When D022 TaNi3 (I4/mmm) (-2.4% biaxial strain in the (001) plane) is calculated with BEEF-vdW, the density of states within about 0.2 eV of the Fermi level is 0.378 states/eV per atom, the mean Fermi velocity is 4.372 10⁵ m/s, the energy relative to the unstrained cell is 16.44 meV/atom and the mean in-plane stress, positive in tension is -9.054 GPa.
We ran HSEsol on orthorhombic TaIrRhNi (Pmmm) and found that its density of states within about 0.2 eV of the Fermi level is 0.561 states/eV per atom and its mean Fermi velocity is 3.795 10⁵ m/s.
When orthorhombic TaNb3Mo4 (Pmm2) is calculated with vdW-DF2, the density of states within about 0.2 eV of the Fermi level is 1.111 states/eV per atom.
When tetragonal Y3Ru2Ni (P4/mmm) is calculated with LDA, the density of states within about 0.2 eV of the Fermi level is 0.393 states/eV per atom.
We ran HSE06 on tetragonal MgTaRh2 (P4/mmm) and found that its density of states within about 0.2 eV of the Fermi level is 0.504 states/eV per atom and its mean Fermi velocity is 4.819 10⁵ m/s.
We ran PBEsol on orthorhombic Ti3Ta2Zn (Cmmm) (remark: doubtful: the cells may differ in a second way, such as a distortion that only some of them made, so their differences needn't come from the stated change) and found that its density of states within about 0.2 eV of the Fermi level is 1.233 states/eV per atom, its Drude plasma energy (mean over directions) is 3.762 eV and its resistivity times mean free path, ρλ (mean over directions) is 9.895 10⁻¹⁶ Ω m².
When rhombohedral Pt3S2 (R32) is calculated with r2SCAN-L, the density of states within about 0.2 eV of the Fermi level is 0.386 states/eV per atom.
We ran HISS on L12 TiPd3 (biaxially strained by -1.5% in the (111) plane) (remark: doubtful: the average over energy may be far from the value at the Fermi level itself, and can even change the other way) and found that its density of states within about 0.2 eV of the Fermi level is 0.279 states/eV per atom.
We ran r2SCAN on trigonal W2Nb2CN (P3m1) and found that its density of states within about 0.2 eV of the Fermi level is 0.478 states/eV per atom.
We ran LDA (VWN) on Zr2RuZn2 (I4/mmm) and found that its density of states within about 0.2 eV of the Fermi level is 0.792 states/eV per atom.
When tetragonal BaRh2GaAs (I4mm) (biaxially strained by -1% in the (100) plane) is calculated with MS-PBEl, the density of states within about 0.2 eV of the Fermi level is 0.260 states/eV per atom.
When orthorhombic CoAsTe (Pmn2_1) is calculated with r2SCAN+rVV10, the density of states within about 0.2 eV of the Fermi level is 0.214 states/eV per atom.